Computed values

Crystal	Space group	System	Theory	Remark	Result	experimental value
BPt	-	(11-20) slab, approximately 9 Å thick, with Ni on the outermost Pt sites	vdW-DF2	-	work function 5.2 eV	-
triclinic Ag4Al3GaTe8	P1	-	PBEsol	-	energy of formation -0.2 eV/atom	-
O4WZn	-	(001) slab, ~8 Å thick ({101} of the parent tetragonal lattice), outermost O replaced by Se	PBEsol	-	electron affinity 5.7 eV	-
rhombohedral In4MgNi2	R-3m	-	PBEsol	-	energy of formation -0.1 eV/atom	-
tetragonal O5Sc2V	I-4	substitutional Ga impurity at the vanadium site (Ga_V) (4-fold site), 1 in every 5 substituted	HSE06	-	calculated gap between filled and empty levels 0.213 eV; net spin moment of the cell 3 μB; largest spin moment on one atom 0.646 μB	-
Ba2Si	Pnma	(001) surface, 14.9 Å film	optB88-vdW	-	ionization energy 2.2 eV	-
monoclinic As3C4PTi2V6	Cm	-	r²SCAN	-	energy of formation -0.8 eV/atom	-
TeO3	P6322	V substituting for Te, 1 in 12	r²SCAN+D3(BJ)-ATM	-	substitution energy -3.0 eV	-
tetragonal I2MgS2Sr2	I4/mmm	-	HSE06	-	density 4.158 g/cm³; mean distance to the nearest neighbour 2.834 Å; lattice constant a 4.916 Å; lattice constant c 17.11 Å; mean distance from Sr to its 4 nearest neighbours 3.081 Å	-
tetragonal Al4Cr2Zr	I4/mmm	-	MS1	doubtful: the cells may differ in a second way, such as a distortion that only some of them made, so their differences needn't come from the stated change	density of states within about 0.4 eV of the Fermi level 0.671 states/eV per atom	-
tetragonal Co5FeGa2	I4/mmm	-	PBEsol+DMFT	-	largest lasting moment of a d shell in the paramagnet 2.526 μB; largest instantaneous moment of a d shell 2.754 μB	-
orthorhombic LaGaO3	Pnma	-	WC	-	calculated widest gap near the Fermi level 3.623 eV; calculated gap between filled and empty levels 3.623 eV	band gap 4.4 eV (orthorhombic perovskite)
orthorhombic HfLa2	Immm	-	r²SCAN	-	density of states within about 0.4 eV of the Fermi level 1.428 states/eV per atom	-
orthorhombic Ni6PdPt	Pmm2	-	PBEsol	-	calculated band gap 0.0 eV	-
rhombohedral Se8TiZr3	R-3m	substitutional vanadium impurity at the Zr site, 1 in every 6 substituted	r²SCAN+D3(BJ)	-	lattice constant a 7.370 Å; lattice constant c 18.87 Å; mean distance from the doped site to its 6 nearest neighbours 2.564 Å; change in volume per atom -2.647 %	-
tetragonal NiPtW6	P4/mmm	substitutional Fe impurity at the Ni site (Fe_Ni), 1 in every 4 substituted	BEEF-vdW	-	density of states within about 0.4 eV of the Fermi level 0.849 states/eV per atom; spin polarisation near the Fermi level -3.98 %; largest spin moment on one atom 1.924 μB	-
tetragonal PbSe2Sr(1 1 0)	P4/mmm	12.3 Å slab	LDA	-	ionization energy 4.6 eV	-
triclinic Al10CuMo	P-1	-	r²SCAN	-	density of states within about 0.4 eV of the Fermi level 0.469 states/eV per atom	-
trigonal BiCaI6K	P312	-	HSE06	-	calculated smallest direct gap 3.716 eV	-
cubic Ba2BiMgO6	Fm-3m	-	r²SCAN	-	density of states within about 0.4 eV of the Fermi level 0.729 states/eV per atom	-
monoclinic MoReS6Ta	Cm	-	HSE06+D3	-	mean spacing of the layers 6.289 Å	-
gamma-AlTi	-	substitutional Ru impurity at the Ti site (Ru_Ti), Ru doping level: 12.5%	r²SCAN	-	density of states within about 0.4 eV of the Fermi level 0.777 states/eV per atom	-
monoclinic Co3FePt(0 1 0)	P2_1/m	5.4 Å slab	EV93	-	density of states within about 0.2 eV of the Fermi level 1.122 states/eV per atom; spin polarisation near the Fermi level -66.88 %; largest spin moment on one atom 3.067 μB	-
Sn5Ge3P8	Cm	-	PET-OMat-S (machine-learned potential)	doubtful: it includes the strain energy of another functional's geometry	energy of mixing from GeP and SnP in the R-3m structure 21.15 meV/atom	-
MgCu2O3	Pmmn	(010) surface, 14.0 Å film	r²SCAN	-	work function 5.5 eV	-
trigonal Al3InN2P2(11-20)	P3m1	7.0 Å slab	HSE06	-	ionization energy 5.4 eV	-
orthorhombic KO5RuSr2(0 1 0)	Immm	9.1 Å slab	SevenNet-l3i5 (machine-learned potential)	not the ground state	surface energy 0.9 J/m2	-
hexagonal FeGa3Sc3Sn2	P-62m	neutral Fe antisite on the Sn site (Fe_Sn), simulation box of 27 atoms	r²SCAN+rVV10	-	density of states within about 0.4 eV of the Fermi level 0.499 states/eV per atom; spin polarisation near the Fermi level -31.10 %; net spin moment of the cell 4.892 μB; largest spin moment on one atom 2.300 μB	-
trigonal GeS7Sb4	P-3m1	substitutional Cu impurity at the Ge site (Cu_Ge), 1 in every 4 substituted	LDA	doubtful: it includes the strain energy of another functional's geometry	substitution energy 0.9 eV	-
hexagonal CaCu2Ni3	P6/mmm	substitutional Au impurity at the Ni site (Au_Ni), 1 in every 18 substituted	r²SCAN	-	density of states within about 0.4 eV of the Fermi level 0.859 states/eV per atom	-
MgF2	-	(110) film, about 10 Å thick	PBEsol	-	lattice constant a 3.062 Å; lattice constant b 6.560 Å; mean distance to the nearest neighbour 1.952 Å; height between the outermost atoms 9.118 Å	-
Cs2IrOCl5	Cmcm	(001) surface, 17.3 Å film	PBEsol	-	ionization energy 6.1 eV	-